How well do first-principles methods describe Cs2Zn3S4 (Ibam)?

### Density
| source | value | notes |
|---|---|---|
| lab | 4.22 g/cm³ | Cs2Mn3S4 type, directly measured density |
| GGA-PBEsol | 4.4 g/cm³ | calculated |
| HSE06 | 4.15 g/cm³ | calculated |
| r²SCAN+rVV10 | 4.34 g/cm³ | calculated |
| r²SCAN | 4.23 g/cm³ | calculated |
| GGA-PBE | 4.09 g/cm³ | calculated |